Computed values

Ti2Ni-type Hf2Co(111) slab, treated as non-magnetic; r²SCAN (remark: perhaps lowered by a distortion); surface formation energy 2.01 J/m2
Ta3Ru4Cu(111) slab [#47]; r²SCAN; surface formation energy 2.75 J/m2
BeAl2SiN4(230) slab [#7]; r2SCAN+rVV10 (remark: may be polar); surface formation energy 2.57 J/m2
Sb2Si2Te5(0001) slab [#164]; r2SCAN+D4; surface formation energy 0.14 J/m2
ordered Cd0.8Zn0.2O(310) slab [#36]; r²SCAN; surface formation energy 0.99 J/m2
CaPb2UO6 [P21/c], (010) surface; r²SCAN; surface formation energy 0.62 J/m2
orthorhombic La2CoO4(001) slab; r²SCAN; surface formation energy 0.98 J/m2
YGeTe4(021) slab [#36]; r2SCAN+rVV10; surface formation energy 0.24 J/m2
8H-SiC [P63mc], (10-10) surface; r²SCAN; surface formation energy 3.79 J/m2 [experiment: SiC (hexagonal, P63mc): mean surface energy 3 J/m²]
SrPbO2(11-1) slab [#14]; r²SCAN; surface formation energy 0.37 J/m2
LiMgAlMo3O12 [R-3], (01-12) surface; r²SCAN; surface formation energy 0.38 J/m2
L12 PaIr3(221) slab; r²SCAN; surface formation energy 2.55 J/m2
Er3AlC [Pm-3m], (110) surface; r²SCAN; surface formation energy 1.48 J/m2
Gd3CuO6(2-11) slab [#2]; r2SCAN+U; surface formation energy 0.90 J/m2
Tl2Mn2O7 [Fd-3m], (110) surface; r²SCAN; surface formation energy 1.16 J/m2
Ba3In2P4 [C2/c], (101) surface; r²SCAN; surface formation energy 0.44 J/m2
alpha-Ge3N4(10-10) slab; r²SCAN; surface formation energy 2.32 J/m2
A15 V3Sb(310) slab; r²SCAN; surface formation energy 2.28 J/m2
K3In4Bi4 [Immm], (001) surface; r2SCAN+rVV10; surface formation energy 0.43 J/m2
Sr2La2MgTi3O12 [P1], (-112) surface; r²SCAN; surface formation energy 1.26 J/m2
YBi3O6(110) slab [#206]; r²SCAN; surface formation energy 0.39 J/m2
LiTiPd6 [Fm-3m], (331) surface; r²SCAN; surface formation energy 1.69 J/m2
Ni5GaAl2(110) slab [#65], treated as non-magnetic; r²SCAN; surface formation energy 2.08 J/m2
Sr3TiNb4O15(11-1) slab [#7]; r²SCAN; surface formation energy 1.07 J/m2